Computed values

HfNiPb (Pnma); PET-OMat-S (machine-learned potential); lowest optical phonon frequency at Γ (imaginary shown as negative): 24.89 cm-1
Mn2CoPt2Pd3 (Amm2), at 10 GPa; DFT (PBEsol); electronic DOS in a window of about ±0.2 eV centered on the Fermi energy: 1.102 states/eV per atom; spin polarisation of the electronic states near the Fermi level: 14.77 %; largest local spin magnetic moment μ_spin: 3.458 μB
TiSn2S5Se (Cm); r2SCAN+rVV10; electron effective mass: 1.15 m_0
Rh₂NiCuAl₄ (Amm2, no. 38); DFT (PBEsol); lowest optical phonon frequency at Γ (imaginary shown as negative): 93.97 cm-1